formula; method; remark; result
single Co adatom on the Al(111) surface whose outermost layer is one-quarter Si; transition-state theory on PBEsol; "not checked against measurements; the adatom is metastable, as it's lower once it enters or rearranges the surface; it's partly embedded in the top layer; the added element's arrangement is assumed; the prefactor is assumed, and may be tenfold off"; "single-path hopping rate in the most favorable direction at 25 °C 2.5e-11 s⁻¹; single-path hopping rate in the most favorable direction at 100 °C 1.6e-06 s⁻¹; single-path hopping rate in the most favorable direction at 250 °C 0.51 s⁻¹; single-path hopping rate in the most favorable direction at 400 °C 610 s⁻¹"
a single Co adatom on two layers of pseudomorphic Ta on Mo(110); transition-state theory on PBEsol with r2SCAN+rVV10's prefactor; "not checked against measurements; functionals disagree on its spin; the added element's arrangement is assumed"; "single-path hopping rate in the most favorable direction at 25 °C 900 s⁻¹; single-path hopping rate in the most favorable direction at 100 °C 69000 s⁻¹; single-path hopping rate in the most favorable direction at 250 °C 9.7e+06 s⁻¹; single-path hopping rate in the most favorable direction at 400 °C 1.5e+08 s⁻¹"
Au/Rh(111) (single adatom, 3% biaxial compression); transition-state theory on r2SCAN+rVV10 with PBEsol's prefactor; "not checked against measurements; the slab's magnetism may be an artefact"; "single-path hopping rate in the most favorable direction at 25 °C 1.1e+10 s⁻¹; single-path hopping rate in the most favorable direction at 100 °C 2.9e+10 s⁻¹"
single Ag adatom on hydroxylated α-Al2O3(0001), with 15.3 bridging OH per nm²; transition-state theory on PBEsol with r2SCAN+rVV10's prefactor; the same calculation in r2SCAN+rVV10 missed its lab check on barriers; "single-path hopping rate in the most favorable direction at 25 °C 2.5e+08 s⁻¹; single-path hopping rate in the most favorable direction at 100 °C 1.2e+09 s⁻¹; single-path hopping rate in the most favorable direction at 250 °C 7.6e+09 s⁻¹; single-path hopping rate in the most favorable direction at 400 °C 2.1e+10 s⁻¹"